Simulation summary

At the GGA-PBEsol level, a neutral Pt vacancy (5-fold site) in Y2MnPt3Al4 (space group P-4m2) (30-atom cell) (remark: doubtful: it relaxed to a cell whose proportions differ from the given one's by over 8%) shows a density of electronic states g(E) within roughly 0.4 eV on either side of the Fermi level of 0.627 states/eV per atom, a spin polarization near the Fermi level of -12.26 %, a total spin magnetic moment of the cell of 7.518 μ_B and a largest single-site spin moment (m_max) of 2.804 μ_B.

At the optB88-vdW level, a niobium-for-tantalum substitution (Nb_Ta) in tetragonal HfTaSe (space group P4/nmm) (1 in 8) shows a density of electronic states g(E) within roughly 0.4 eV on either side of the Fermi level of 0.581 states/eV per atom.

According to HSEsol, hexagonal Ta₂Nb₄CN₅ (space group P6̄m2) has a density of electronic states g(E) within roughly 0.4 eV on either side of the Fermi level of 0.213 states/eV per atom.

According to HSE, Ag5In3 (space group P3m1) has a density of electronic states g(E) within roughly 0.4 eV on either side of the Fermi level of 0.293 states/eV per atom.

According to BEEF-vdW, monoclinic Ta₂NbMo₂S₁₀ (space group Cm) has a density of electronic states g(E) within roughly 0.4 eV on either side of the Fermi level of 0.421 states/eV per atom.

At the v2-sregTM level, an arsenic-for-tellurium substitution (As_Te) (next to 3 Hf) in a sheet of Hf₂TiSe₂Te₄ (1 in 12) shows a density of electronic states g(E) within roughly 0.4 eV on either side of the Fermi level of 0.222 states/eV per atom.

At the OFR2 level, Ca substituting for Sr in Sr2Ir3CuGa4 (space group P-4m2) (25% Ca) shows a density of electronic states g(E) within roughly 0.4 eV on either side of the Fermi level of 0.460 states/eV per atom.

At the BLYP level, an oxygen-for-carbon substitution (O_C) in Zr₃AlC₂ MAX phase (6.25% O) shows a density of electronic states g(E) within roughly 0.4 eV on either side of the Fermi level of 0.315 states/eV per atom.

According to DFT-LDA, a copper-for-cobalt substitution (Cu_Co) (site 7 of 7) in trigonal IrRh₆Co₇ (space group P3m1) (14.3% Cu) has a density of electronic states g(E) within roughly 0.4 eV on either side of the Fermi level of 1.340 states/eV per atom, a spin polarization near the Fermi level of -4.91 %, a total spin magnetic moment of the cell of 10.7 μ_B and a largest single-site spin moment (m_max) of 1.636 μ_B.

According to optB88-vdW, a neutral Y vacancy (next to 1 Bi, 7 Mg and 6 Y) in Mg5Y6Bi (space group Immm) (24-atom cell) has a density of electronic states g(E) within roughly 0.4 eV on either side of the Fermi level of 0.918 states/eV per atom.

At the r2SCAN+SOC level, a gallium-for-silicon substitution (Ga_Si) (site 2 of 3) in β′-Mg₉Si₅ (1 in 10) shows a density of electronic states g(E) within roughly 0.4 eV on either side of the Fermi level of 0.197 states/eV per atom.

According to r²SCAN, a strontium-for-calcium substitution (Sr_Ca) in tetragonal CaMg₂Au₂ (space group I4/mmm) (1 in 5) has a density of electronic states g(E) within roughly 0.4 eV on either side of the Fermi level of 0.420 states/eV per atom.

At the r²SCAN level, K2Mo3As3 (space group P-6m2) shows a density of electronic states g(E) within roughly 0.4 eV on either side of the Fermi level of 0.497 states/eV per atom.

According to r²SCAN, a neutral oxygen monovacancy (V_O) (site 2 of 4) in orthorhombic WTiIr₂O₈ (space group Cmm2) (24-atom cell) has a density of electronic states g(E) within roughly 0.4 eV on either side of the Fermi level of 0.102 states/eV per atom.

At the GGA-PBEsol level, a beryllium-for-silicon substitution (Be_Si) in B20 NiSi (25% Be) shows a density of electronic states g(E) within roughly 0.4 eV on either side of the Fermi level of 0.317 states/eV per atom.

According to r2SCAN+rVV10, a neutral La-on-Ca antisite in Ca2La4As3N2 (space group I4/mmm) (33-atom cell) has a density of electronic states g(E) within roughly 0.4 eV on either side of the Fermi level of 0.248 states/eV per atom.

At the rMS-RPBEl level, hexagonal ordered Cr₂In₀.₅Al₀.₅C (space group P6̄m2) (remark: doubtful: a missing or small moment may come from starting with too little spin, or none) shows a density of electronic states g(E) within roughly 0.4 eV on either side of the Fermi level of 0.817 states/eV per atom.

At the optB88-vdW level, a neutral Al-on-W antisite in WRu4Al3 (space group I4/mmm) (32-atom cell) shows a density of electronic states g(E) within roughly 0.4 eV on either side of the Fermi level of 0.480 states/eV per atom.

According to HSE06+D3(BJ), S substituting for Se (6-fold site) in Bi3Se4 (space group R-3m) (1 in 16) has a density of electronic states g(E) within roughly 0.4 eV on either side of the Fermi level of 0.303 states/eV per atom.

At the r2SCAN+D3(BJ) level, neutral fluorine at an interstitial site (Fᵢ) in trigonal Pt₃TeS₃Se₂ (space group P3m1) (36-atom cell) shows a density of electronic states g(E) within roughly 0.4 eV on either side of the Fermi level of 0.147 states/eV per atom.

At the HISS level, a neutral S vacancy (site 9 of 10) in Hf2ZrNb2S10 (space group P3m1) (45-atom cell) shows a density of electronic states g(E) within roughly 0.4 eV on either side of the Fermi level of 0.210 states/eV per atom.

At the DFT-LDA level, a tantalum-for-uranium substitution (Ta_U) (18-fold site) in hexagonal UCo₄B (space group P6/mmm) (1 in 6) (remark: doubtful) shows a density of electronic states g(E) within roughly 0.4 eV on either side of the Fermi level of 1.234 states/eV per atom, a spin polarization near the Fermi level of -19.97 %, a total spin magnetic moment of the cell of 4.27 μ_B and a largest single-site spin moment (m_max) of 0.720 μ_B.

According to rev-vdW-DF2, tetragonal LaOs₂GaCuC (space group P4mm) has a density of electronic states g(E) within roughly 0.4 eV on either side of the Fermi level of 0.457 states/eV per atom.

According to GGA-PBEsol, a gallium-for-cobalt substitution (Ga_Co) (site 5 of 5) in trigonal Ru₃Rh₂Co₅ (space group P3m1) (20% Ga) (remark: doubtful) has a density of electronic states g(E) within roughly 0.4 eV on either side of the Fermi level of 1.171 states/eV per atom and a total spin magnetic moment of the cell of 5.073 μ_B.

According to r2SCAN+rVV10+SOC, a neutral arsenic monovacancy (V_As) (site 2 of 3) in tetragonal Zr₂CuAs₄ (space group P4̄m2) (28-atom cell) has a density of electronic states g(E) within roughly 0.4 eV on either side of the Fermi level of 0.242 states/eV per atom.

At the r2SCAN+SOC level, a rubidium-for-barium substitution (Rb_Ba) in trigonal BaLaZn₂Si₂ (space group P3̄m1) (25% Rb) shows a density of electronic states g(E) within roughly 0.4 eV on either side of the Fermi level of 0.397 states/eV per atom.

At the HISS level, Au substituting for Pd (10-fold site) in Ca2Pd6Sb (space group C2/m) (1 in 24) shows a density of electronic states g(E) within roughly 0.4 eV on either side of the Fermi level of 0.365 states/eV per atom.

At the r2SCAN+SOC level, Bi substituting for Sn in D019 Ti3Sn (space group P63/mmc) (1 in 6) shows a density of electronic states g(E) within roughly 0.4 eV on either side of the Fermi level of 1.138 states/eV per atom.

At the vdW-DF2 level, a lanthanum-for-strontium substitution (La_Sr) in orthorhombic Sr₂PdCu₃Sn₄ (space group C222) (1 in 6) shows a density of electronic states g(E) within roughly 0.4 eV on either side of the Fermi level of 0.455 states/eV per atom.

At the HSE level, N substituting for C (site 1 of 3) in Zr4NbC5 (space group R-3m) (5% N) shows a density of electronic states g(E) within roughly 0.4 eV on either side of the Fermi level of 0.179 states/eV per atom.

At the vdW-DF3-opt1 level, an arsenic-for-silicon substitution (As_Si) in cubic IrPtSi (space group F4̄3m) (1 in 8) shows a density of electronic states g(E) within roughly 0.4 eV on either side of the Fermi level of 0.298 states/eV per atom.

At the GGA-PBEsol level, monoclinic TiPt₃Cu₂ (space group P2/m) shows a density of electronic states g(E) within roughly 0.4 eV on either side of the Fermi level of 0.410 states/eV per atom.